Within RPBE, a neutral Tl vacancy (next to 3 Br and 3 I) in Tl3Br2I in P-6m2 (24-atom cell) (remark: doubtful) is found to have a total magnetic moment per cell of 0.369 μ_B and a maximum atom-resolved spin moment of 0.048 μ_B.

W₂MoO₉ in #65 was studied in PET-OMat-S (machine-learned potential), where its mean atomic volume equals 15.5 Å^3/atom.

Within DFT (PBEsol), a neutral tin monovacancy (V_{Sn}) in SnCu₃ in #194 (24-atom supercell, Sn-rich conditions) is found to have a defect formation enthalpy ΔH_f of 1.88 eV.

Within r2SCAN meta-GGA, the (11-20) surface of wurtzite CdS in P63mc (8.2 Å film) (remark: doubtful: it includes the strain energy of another functional's geometry) is found to have a surface formation energy of 0.42 J/m2.

In experiments on bulk MgO (rocksalt, Fm-3m), the band gap is 7.67 eV (direct). The (11-20) facet of B4 magnesium oxide (8.3 Å thick film) was studied in HSE06@PBE, where its calculated band gap equals 4.69 eV.

As measured, SiO2 (phase not stated) has an electron affinity of 0.9 eV. The (110) surface of orthorhombic tridymite (SiO2) in C2221 (4.4 Å film) was studied in revPBE, where its electron affinity (EA) equals 2.05 eV.

Within HSE06@PBE, a neutral selenium monovacancy (V_{Se}) in ordered ZnS₀.₅Se₀.₅ in #115 (32-atom supercell) is found to have a calculated widest gap in the density of states around E_F of 2.653 eV and a calculated gap between the highest occupied and lowest unoccupied levels of 2.653 eV.

Within rVV10, tin substituting for germanium (Sn_{Ge}) in Y₂Ge₂Te₅ in #164 (1 out of 8) is found to have an a-axis length of 4.381 Å, a c lattice constant of 17.62 Å, an average distance from the dopant site to its 6 nearest neighbors of 3.169 Å and an atomic volume change ΔΩ/Ω_0 of 1.104 %.

Germanium substituting for indium (Ge_{In}) in ordered In₀.₅Al₀.₅As in #160 (-1.2% biaxial strain in the (0001) plane (cubic {111}), 1 in 7 substituted) was studied in PET-OMAD-S (machine-learned potential), where its substitution energy equals 0.44 eV.

ordered Sn₁.₅Ge₁.₅N₄ in #174 was studied in mBJ, where its calculated widest gap in the density of states around E_F equals 1.883 eV and its calculated gap between the highest occupied and lowest unoccupied levels equals 1.883 eV.

Na₂PS₃ in #12 was studied in PET-MAD-S 1.6 (machine-learned potential), where its mean atomic volume equals 22.6 Å^3/atom.

Within DFT (PBEsol), the (010) facet of calcium orthostannate (Ca₂SnO₄) in #55 (4.8 Å thick film) is found to have an electron affinity (EA) of 2.26 eV.